According to HSE06 on r2SCAN geometries, an O atom (bonded to 3 Ga; 3.10 Å from the defect) at interstitial H (charge +1; as a hydroxyl; nearest metals Ga at 2.5 Å, Ga at 2.6 Å, Ga at 3.1 Å, Ga at 3.4 Å and Ga at 3.5 Å) in amorphous Ga-Zn oxide (Ga:Zn = 5:1) (remark: such values missed their lab check; a learned potential made the glass) has a quadrupole coupling C_Q of ¹⁷O of 6.72 MHz.

At the PBEsol on r2SCAN geometries level, an Ir atom dissolved interstitially in amorphous GeSe₂ (q = -1, midgap Fermi level, mean over the most stable site in each supercell) (remark: not checked against measurements; a learned potential made the glass; the guest binds to a flaw of the glass in some cells) shows a solution energy (against bulk Ir) of -0.40 eV and a solution energy (against a free Ir atom) of -8.78 eV.